DFT results

compound & functional & remark & result \\
\hline
Ru(0001) covered by BaAg2(011) & r2SCAN+rVV10 & - & work of separation 2.18 J/m^2; shortest nearest-neighbor distance across the interface 2.69 angstrom; work function difference (BaAg2 minus Ru) -2.79 eV \\
Rb2Se(111) covered by SrPd2(111) & r2SCAN+rVV10 & - & shortest nearest-neighbor distance across the interface 2.50 angstrom; interface dipole potential 2.04 eV \\
InSe(0001) (P-6m2) on a NaInSe2(01-12) substrate & r2SCAN+rVV10 with HSE06 band edges & - & E_v(InSe) - E_v(NaInSe2) 0.857 eV; E_c(InSe) - E_c(NaInSe2) 0.177 eV \\
Sb2Te2Se(0001) covered by Al(111) & r2SCAN+rVV10 & this method failed a lab check: work of separation & work of separation 0.477 J/m^2 \\
P-421c Pd4S(100) on P63/mmc Ti(0001) & r2SCAN+rVV10 & - & work of separation 5.41 J/m^2; shortest nearest-neighbor distance across the interface 2.58 angstrom; work function difference (Pd4S minus Ti) 0.279 eV \\
rhombohedral LaAlO3(0001) covered by LaMg2(111) & r2SCAN+rVV10 & - & shortest nearest-neighbor distance across the interface 2.15 angstrom; interface dipole potential 0.399 eV \\
R-3c LaAlO3(0001) on P212121 BaSiO3(001) & r2SCAN+rVV10 with HSE06 band edges & - & E_v(LaAlO3) - E_v(BaSiO3) -0.295 eV; E_c(LaAlO3) - E_c(BaSiO3) -1.51 eV \\
AlP(001)/NiGe interface & r²SCAN & - & energy per unit interface area 1.23 J/m^2 \\
BeHf electrode on a-HfO2 & r²SCAN & a learned potential made the glass; this method failed a lab check: effective work function on HfO₂ & effective work function 3.51 eV \\
Ir3Y electrode on a-HfO2 & r2SCAN with HSE06 band edges & a learned potential made the glass; doubtful & Schottky barrier to the valence band 3.88 eV \\
Ce2N2Se(01-11) covered by Y2BiO2(001) & r2SCAN+rVV10 & - & shortest nearest-neighbor distance across the interface 2.28 angstrom; interface dipole potential 0.128 eV \\
NaF(100) covered by AuBr(001) & r2SCAN+rVV10 & - & work of separation 0.186 J/m^2; shortest nearest-neighbor distance across the interface 3.12 angstrom; interface dipole potential 0.320 eV \\